Computed values

Crystal, System, Functional, Bader charge of the reacting Mg atom at the transition state [e], Bader charge of the reacting O atom at the transition state [e], Bader charge of the reacting S atom at the transition state [e], Bader charge of the reacting F atom at the transition state [e]
pristine MgO(100) surface, "ligand transfer O* + SF4 → O-SF3* + F*, which hands F to a top Mg atom (originally bonded to 5 O), surface area of 1.41 nm² per cell", r2SCAN+rVV10, 1.75, -1.44, 2.42, -0.86